At the r²SCAN level, the (110) Al$_{7}$Cu$_{5}$Ca surface (Imm2, orthorhombic) (half a plane of Al termination above CaCu$_{2}$Al$_{2}$) shows a work function Φ of 3.90 eV.
At the r²SCAN level, the (111) surface of HfNiCuIn (F-43m) (ending in Cu over Hf) shows a work function Φ of 4.41 eV.
At the r²SCAN level, the (100) surface of HfNiIrAl (F-43m) (ending in NiIr over HfAl) shows a work function Φ of 4.50 eV.
According to r²SCAN, the (111) surface of C15 LaNi2 (Fd-3m) (ending in Ni over La) has a work function Φ of 3.25 eV.